Computed values

Formula  Case  Theory  Bi IAO atomic charge [e]  Intrinsic atomic orbital charge on the pyrazole ligand [e]  Mean net charge per inner-sphere water molecule in the intrinsic atomic orbital basis [e]  net charge of the coordinated OH group in the intrinsic atomic orbital basis [e]  Most positive IAO partial charge among the hydrogen atoms [e]
[Bi(C3H4N2)(OH)(H2O)4]2+ in water  pentagonal pyramidal, singlet, ligand bound by 1 ring N, protonated at ring N; ligand, in any protonation state: pyrazole  ωB97M-V/SMD//B3LYP-D4 with no outer waters  1.77  0.24  0.13  -0.52  0.433